First-principles data

formula  case  functional  remark  result
Si(001)-2×1 with all other surface sites capped by H  band of the Si-Cl stretch of Cl bonded to Si (one mode per cell) at the reacting site after the step SiH2Cl2(g) → SiH2Cl* + Cl* (at neighbouring atoms of two dimers in one row (bare Ge and bare Ge)), 2.4 nm² cell  DFT-PBEsol  the product may have lower forms  harmonic frequency 539 cm-1
bilayer of MoSSe (S-Mo-Se from the bottom) on MoSe2 with its upper layer shifted 1/6 of the cell's long diagonal from AbA AbA stacking  sites lettered from the bottom, anions in capitals, strained to a common lattice, AbA BcB is at 1/3  r²SCAN+rVV10  not checked against measurements  total energy referenced to the AbA BcB-stacked structure 48.89 meV per unit cell; vertical separation between the closest atomic planes of neighboring layers 3.518 Å; potential step (top vacuum minus bottom vacuum) 652.0 mV